Within rev-vdW-DF2, the reaction Mo(CH3C(O)CC(CH3)O)* → Mo* + CH3C(O)CC(CH3)O* on Mo(110) (remark: this method puts whole depositions too far uphill) is found to have a reaction energy (each species adsorbed separately) of -0.32 eV.